Calculated properties

AgCu3InBi (P-6m2) | r2SCAN meta-GGA | density of states within about 0.2 eV of the Fermi level 0.313 states/eV per atom